DFT results

Compound  Symmetry  System  Method  Remark  Maximum site-projected spin moment [μ_B]
Ta2WVS8  P3m1  neutral vacant sulfur site (site 5 of 8), 36-atom simulation cell  r²SCAN+D3(BJ)  -  1.077
(010)-oriented La2ZnIrO6 surface  P2_1/c  film thickness 11.5 Å  HSE06  doubtful: two programs disagree under PBEsol  0.566
wolframite-type scandium orthotantalate  P2/c  bromine on the oxygen site (next to 2 Sc and 1 Ta), substitution level 1/16  r²SCAN+D3(BJ)  doubtful: differences from other cells or methods may come from unequal k-meshes, smearings or other settings  0.291
(100)-oriented Cs2ReFBr5 surface  I4mm  film thickness 14.9 Å  r²SCAN+D3(BJ)  not the ground state  1.619
NaLi2MoF6  R-3  -  r²SCAN+D3(BJ)  -  1.986
BaCu3O4  Cmmm  -  optPBE-vdW  doubtful: the moment doesn't fit the electron count, so bands are partly filled on this k-mesh  0.284
TlMnSbI6  P312  -  WC  -  4.241
(101)-oriented Ruddlesden-Popper Sr3Fe2O6 surface  -  film thickness 3.7 Å  AM05  not the ground state  3.846
CaMnGe2O7  C2  -  r²SCAN+rVV10  -  2.607
(11-20)-oriented LiCrSe2 surface  R-3m  film thickness 14.6 Å  PBEsol+U  -  3.468
NiS6F2  C2/m  -  r²SCAN+rVV10  not the ground state  1.664
HfV2O6  C2/m  -  PBEsol  -  0.760